{"formula": "Ag2Zn3Al2", "sg": "No. 12", "xc": "r2SCAN", "unscreened plasma energy of free electrons [eV]": 7.19, "least unscreened plasma energy over polarisations [eV]": 5.93, "lowest plasmon [eV]": 11.92, "plasmonic quality −ε1/ε2 at 633 nm": 0.78, "sunlight absorbed by an opaque piece [%]": 22, "daylight through a 10 nm film [%]": 13}
{"formula": "IrPtCuGa", "sg": "F-43m", "xc": "r2SCAN", "unscreened plasma energy of free electrons [eV]": 5.75, "lowest plasmon [eV]": 20.58, "plasmonic quality −ε1/ε2 at 633 nm": 0.11, "sunlight absorbed by an opaque piece [%]": 41, "daylight through a 10 nm film [%]": 25, "mean interband ε2 from 800 to 2500 nm": 23}
{"formula": "NdRu4B4", "sg": "No. 142", "xc": "r2SCAN", "unscreened plasma energy of free electrons [eV]": 2.31, "least unscreened plasma energy over polarisations [eV]": 1.64, "lowest plasmon [eV]": 19.74, "sunlight absorbed by an opaque piece [%]": 44, "daylight through a 10 nm film [%]": 17, "width of hyperbolic range [eV]": 0.00}
{"formula": "CaCo2B6", "sg": "No. 71", "xc": "r2SCAN", "unscreened plasma energy of free electrons [eV]": 1.84, "least unscreened plasma energy over polarisations [eV]": 1.44, "lowest plasmon [eV]": 20.65, "plasmonic quality −ε1/ε2 at 633 nm": 0.03, "sunlight absorbed by an opaque piece [%]": 49, "daylight through a 10 nm film [%]": 35}